First-principles data

| compound | space group | system | method | remark | result |
|---|---|---|---|---|---|
| Pb3CdSn2Te6 | Pm | - | DFT-PBEsol | - | lattice constant a 6.340 Å; unit-cell edge length b 6.337 Å; unit-cell parameter c 9.972 Å |
| PbB4O7 | Pmn21 | In substituting for Pb, 1 in 4 | N12 | doubtful | net spin magnetization integrated over the cell 0.333 μ_B; maximum local spin moment 0.138 μ_B |
| MnC2O6 | R-3 | sheet, 4 layers | DFT (LDA) | - | maximum local spin moment 2.689 μ_B |
| MgSc2Sn | No. 123 | neutral B interstitial (B(i)), 32-atom supercell, elemental reference states | SevenNet-0 (machine-learned potential) | - | formation energy E_f 0.53 eV |